With GGA-PBEsol, we obtain for single-layer GeS with the SnS-type structure (uniform polarization reversal at fixed lattice) (remark: not checked against measurements) a FE switching barrier height of 92.61 meV per 4-atom cell.
Calculations on an SnS-type monolayer of GeSe (at +2% strain along the armchair axis with the other axis held, uniform polarization reversal at fixed lattice) with HSE06 on r2SCAN+rVV10 geometries (remark: not checked against measurements; not at this method's own saddle) yield a FE switching barrier height of 431.91 meV per 4-atom cell.
Calculations on an SnS-type monolayer of SnTe (at +2% strain along the armchair axis with the other axis held, uniform polarization reversal at fixed lattice) with DFT-LDA (remark: not checked against measurements) yield a FE switching barrier height of 1.06 meV per 4-atom cell.